Crystal	Case	Functional	Remark	Log10 of the rate constant in s⁻¹ (200 °C)	Log10 of the rate constant in s⁻¹ (300 °C)	Log10 of the rate constant in s⁻¹ (400 °C)
inward O diffusion at stepped Rh(211)	O overlayer of areal density 9.9 nm⁻² (7 atoms per cell), most weakly held atom penetrating from its optimal site on the surface to its optimal site no more than 2.15 Å beneath it, remainder left adsorbed	BEEF-vdW + harmonic transition-state theory on rescaled rev-vdW-DF2 geometries and vibrations	not checked against measurements; rough, as the saddle is mainly a motion of other atoms; the saddle leads to a state with another adatom moved	0.4	2.6	4.2